First-principles data

## amorphous SiO2 with 4.1 OH per nm², reaction O-H* + Mo(PhEt)2 → O-Mo(PhEt)(PhEt·H)* (Mo(PhEt)2 = bis(ethylbenzene)molybdenum) at a full inhibitor layer of acetic acid (bound by AcOH + OH* → C2H3O2* + H2O; 3.4 per nm²), less one molecule per cell,, 1.45 nm² cell, gas at 10 Pa
transition-state theory on r2SCAN+rVV10 results
remark: not checked against measurements; a structure isn't fully relaxed; an unconfirmed saddle; one patch of a glass that a learned potential made; the product can fall back, so it assumes a further step that takes 1 s; the slab has a lower form; with estimated vibrations
log10 of the net rate per site in s⁻¹, ignoring competing reactions (150 °C): -24.9
log10 of the net rate per site in s⁻¹, ignoring competing reactions (250 °C): -23.1
log10 of the net rate per site in s⁻¹, ignoring competing reactions (350 °C): -21.9

## amorphous Si3N4 with surface densities of 4.3 NH2 and 4.3 NH per nm², reaction [C2H3O2]* + HfCp2Me2 → Me* + [C2H3O2]Hf(C5H5)2Me (HfCp2Me2 = bis(cyclopentadienyl)dimethylhafnium) at a full inhibitor layer of acetic acid (bound by AcOH + NH2* → C2H3O2* + NH3; 4.3 per nm²), 1.16 nm² supercell, gas pressure 10 Pa
transition-state theory on r2SCAN+rVV10 results
remark: not checked against measurements; from a constrained structure, not a true saddle; its edge-sharing tetrahedra may be unusually reactive; one patch of a glass that a learned potential made; other bonds change too; the slab has a lower form; the true top may be higher; with estimated vibrations
log10 of the net rate per site in s⁻¹, ignoring competing reactions (150 °C): -23.8
log10 of the net rate per site in s⁻¹, ignoring competing reactions (250 °C): -19.8
log10 of the net rate per site in s⁻¹, ignoring competing reactions (350 °C): -17.1

## clean Ru(0001), reaction [C4H9S]* + RuCpEt(CO)2 → Et* + [C4H9S]Ru(C5H5)(CO)2 (RuCpEt(CO)2 = dicarbonyl(cyclopentadienyl)(ethyl)ruthenium) at a full inhibitor layer of butanethiol (bound by BuSH → C4H9S* + ½ H2; 5.7 per nm²), 1.57 nm² supercell, gas pressure 10 Pa
transition-state theory on r2SCAN+rVV10 results
remark: not checked against measurements; from a constrained structure, not a true saddle; the final products' energy is unknown; with estimated vibrations
log10 of the net rate per site in s⁻¹, ignoring competing reactions (150 °C): -65.8
log10 of the net rate per site in s⁻¹, ignoring competing reactions (250 °C): -53.8
log10 of the net rate per site in s⁻¹, ignoring competing reactions (350 °C): -45.6

## a-Al2O3 (7.2 OH/nm²), reaction [C5H9O2]* + MoCl5 → Cl* + [C5H9O2]MoCl4* at a full inhibitor layer of pivalic acid (bound by tBuCOOH + OH* → C5H9O2* + H2O; 3.6 per nm²), 1.11 nm² supercell, gas pressure 10 Pa
transition-state theory on r2SCAN+rVV10 results
remark: not checked against measurements; from a constrained structure, not a true saddle; one patch of a glass that a learned potential made; the final products' energy is unknown; the slab has a lower form; with estimated vibrations
log10 of the net rate per site in s⁻¹, ignoring competing reactions (250 °C): -32.2
log10 of the net rate per site in s⁻¹, ignoring competing reactions (400 °C): -25.6
log10 of the net rate per site in s⁻¹, ignoring competing reactions (550 °C): -21.3

## clean W(110), reaction Hf(OtBu)4 → Hf(OtBu)3* + OtBu* (Hf(OtBu)4 = tetrakis(tert-butoxo)hafnium) at a full inhibitor layer of 3-hexyne (bound by hexyne → C6H9* + ½ H2; 3.4 per nm²), 1.48 nm² supercell, gas pressure 10 Pa
transition-state theory on rev-vdW-DF2//r2SCAN+rVV10 results
remark: not checked against measurements; a surface atom is drawn up, over an unknown barrier; from a constrained structure, not a true saddle; the final products' energy is unknown; with estimated vibrations
log10 of the net rate per site in s⁻¹, ignoring competing reactions (150 °C): -64.4
log10 of the net rate per site in s⁻¹, ignoring competing reactions (250 °C): -53.5
log10 of the net rate per site in s⁻¹, ignoring competing reactions (350 °C): -46.1